Computed values

crystal	symmetry	system	functional	remark	result
Al2SSeTe	P1	-	PBEsol	doubtful: it relaxed to a cell whose proportions differ from the given one's by over 8%	volume 26 Å³/atom
MgPb4SSe4	I4/m	at 6 GPa	HSE06	-	change in volume -9.013 %
Ta2N	P-31m	ε_[1-100] = +2.4%, uniaxial	PBEsol	-	volume 13 Å³/atom
RuCr2TiC2	P6_3/mmc	-	PBEsol	-	elastic constant C33 531.5 GPa; elastic constant C44 97.86 GPa; Poisson's ratio (Hill average) 0.302; longitudinal speed of sound in a polycrystal 7.808 km/s; transverse speed of sound in a polycrystal 4.156 km/s; elastic Debye temperature 636.6 K
InMnNb2	P4/mmm	-	MACE-MPA-0 (machine-learned potential)	without LO-TO splitting	highest zone-center phonon frequency 197 cm-1
Lu2O2Cl5	Cmmm	-	r2SCAN	without LO-TO splitting	highest zone-center phonon frequency 560 cm-1
InSb	P6_3/mmc	keeping the InAs lattice	SCAN+rVV10	-	density of states within about 0.2 eV of the Fermi level 0.339 states/eV per atom; mean Fermi velocity 10.29 10⁵ m/s
InSiO3	P-31m	-	LAK	-	hole mass (harmonic mean over directions) 1.084 m_e
Bi3InAu2	P4/mmm	-	r2SCAN	-	density 12.17 g/cm³; mean distance to the nearest neighbour 3.175 Å; lattice constant a 3.488 Å; lattice constant c 12.73 Å; mean distance from the Au site to its 14 nearest neighbours 3.383 Å
BiNS2F6	Cmmm	[100], [010] shear strain component = +0.75%	GW (G0W0@HSE06)	-	computed band gap 5.6 eV
Pb5Mg2S5Se2	Cm	keeping the Mg2Cd5S5Se2 lattice	optB88-vdW	-	computed smallest direct gap 1.230 eV
gaspéite (NiCO3)	-	-	LDA+U	not the ground state	mean electron effective mass 2.50 m_e